First-principles data

When Al1 Pt5 [P4/mmm] is calculated with PET-OMAD-S (machine-learned potential) (remark: without LO-TO splitting), the highest Γ-point phonon frequency is 354 cm-1.
When Pt4Cu [I4/m] is calculated with DFT (PBEsol), the lowest zone-centre optic mode frequency (negative when imaginary) is 103.7 cm-1.
We ran DFT (PBEsol) on Ba3 In1 N3 [P63/m] and found that its atomic volume is 23.2 Å3/atom.
When Ag2 Ca1 In1 [Fm-3m] (at 3 GPa) is calculated with HSE06 hybrid DFT, the computed band gap is 0.00 eV.
When Hf2 N6 Nb1 Ta3 [P-6m2] is calculated with r2SCAN meta-GGA, the E_form is -1.43 eV/atom.
We ran HSE06 hybrid DFT on Mo1 V7 [I4/mmm] and found that its lowest zone-centre optic mode frequency (negative when imaginary) is 129.7 cm-1.
We ran r2SCAN+rVV10 on La6Al2O [Fm-3m] and found that its density of states N(E) averaged over approximately EF ± 0.2 eV is 0.831 states/eV per atom.
We ran DFT (PBEsol) on Al1 Cu1 Ti1 [P63/mmc] and found that its compression modulus is 132 GPa.
When Al2 Ga3 In1 N6 [P3m1] is calculated with OFR2, the average electron effective mass is 0.19 mₑ.
We ran r2SCAN meta-GGA on F6 K1 Os1 [R-3] and found that its E_form is -2.41 eV/atom.
We ran HSE06 hybrid DFT on Lu2 N1 O1 [R-3m] (remark: without LO-TO splitting) and found that its highest Γ-point phonon frequency is 496 cm-1.
We ran MACE-MPA-0 (machine-learned potential) on Hf1 Pd2 Si4 Ta3 [Cm] and found that its speed of sound (shear waves, polycrystal) is 3.141 km/s and its Debye characteristic temperature from elastic data is 421.0 K.
When K2 Na2 O4 Pb1 [C2/m] is calculated with HSE06 hybrid DFT, the computed Eg^dir is 2.430 eV.
When Cl2 S1 Sr2 [P-3m1] is calculated with PET-OMat-S+D3(BJ) (machine-learned potential) (remark: without LO-TO splitting), the highest Γ-point phonon frequency is 224 cm-1.
When MgZnO2 [Pmmn] (+1% biaxial strain in the (100) plane) is calculated with DFT (PBEsol) (remark: without LO-TO splitting), the highest Γ-point phonon frequency is 522 cm-1.
We ran DFT (PBEsol) on Hf1 La2 Mg1 O6 [R3] and found that its E_form is -3.38 eV/atom.
We ran PET-OMat-S (machine-learned potential) on F6 Ru1 Sb1 [R-3] and found that its compression modulus is 17 GPa.
We ran HSE06+BSE on Au1 S2 Sc1 [R-3m] and found that its lowest direct exciton binding energy is 0.190 eV and its refractive index n at 589 nm with electron-hole interaction is 3.014.
When Al2 As5 Ga2 In1 [R3m] is calculated with TASK, the computed band gap is 1.44 eV.
We ran DFT (PBEsol) on Al8 Co1 Fe1 Ti2 [I4/mmm] and found that its atomic volume is 14.2 Å3/atom.
We ran SOGGA on C4 Ta1 V2 W1 [P3m1] and found that its density of states N(E) averaged over approximately EF ± 0.2 eV is 0.793 states/eV per atom.
When La1 Pb3 Pt1 [I4mm] is calculated with r2SCAN meta-GGA, the atomic volume is 28.7 Å3/atom.
We ran r2SCAN-L on ordered Mg0.75Zn1.25Ge [P-43m] and found that its atomic volume is 19.0 Å3/atom.
We ran PET-MAD-S 1.6 (machine-learned potential) on B1 Rh6 Zr2 [Fm-3m] and found that its lowest zone-centre optic mode frequency (negative when imaginary) is 88.28 cm-1.
When Bi1 Hf2 Na1 O6 [R3] is calculated with DFT (PBEsol), the atomic volume is 13.3 Å3/atom.
We ran PET-MAD-S 1.6 (machine-learned potential) on Au1 Br2 Cl1 Cs4 [P2/m] and found that its G_Hill is 6.03 GPa, its aggregate Young's modulus Y (VRH) is 15.44 GPa, its νH is 0.281, its polycrystalline P-wave velocity is 2.194 km/s, its speed of sound (shear waves, polycrystal) is 1.212 km/s and its Debye characteristic temperature from elastic data is 111.6 K.
When As3 Sb1 Si1 Sn1 Zn2 [P1] is calculated with DFT (PBEsol), the Debye characteristic temperature from elastic data is 289.5 K.
We ran DFT (PBEsol) on Ni3 Pt1 S6 [R3] (remark: without LO-TO splitting) and found that its highest Γ-point phonon frequency is 377 cm-1.
We ran PET-MAD-S 1.6 (machine-learned potential) on Sn4Se3Te [Pmmm] and found that its atomic volume is 28.7 Å3/atom.
We ran HSE06 hybrid DFT on Cd1 K1 Li1 O2 [P3m1] and found that its computed Eg^dir is 2.731 eV.
When ordered Sr0.5Ca0.5Ge [Amm2] is calculated with r2SCAN meta-GGA, the mass per unit volume is 4.229 g/cm3, the ⟨dNN⟩ is 2.895 Å, the average distance from Sr to its 15 nearest neighbors is 3.623 Å and the average distance from Ca to its 15 nearest neighbors is 3.609 Å.
We ran HSE03 on Co2 Ga1 Y3 [P4/mmm] and found that its density of states N(E) averaged over approximately EF ± 0.2 eV is 0.461 states/eV per atom, its spin polarization near the Fermi level is -2.88 % and its largest local spin magnetic moment μ_spin is 1.709 μ_B.